First-principles data

We ran PBE+D3(BJ) on PtPdTe4 (space group P2/m) and found that its electronic DOS in a window of about ±0.4 eV centered on the Fermi energy is 0.436 states/eV per atom.